First-principles data

When substitutional gallium on the boron site (Ga$_{\mathrm{B}}$) in hexagonal AlB$_{2}$ (aluminum diboride) (space group P6/mmm) (1 out of 48) is calculated with optB88-vdW (remark: doubtful: it includes the strain energy of another functional's geometry), the energy of substitution is 3.35 eV.